First-principles data

Co2Ni6Ir (space group C2/m) was studied in r²SCAN, where its site moments (Co) equals 2.02 μB and its site moments (Ir) equals 0.83 μB.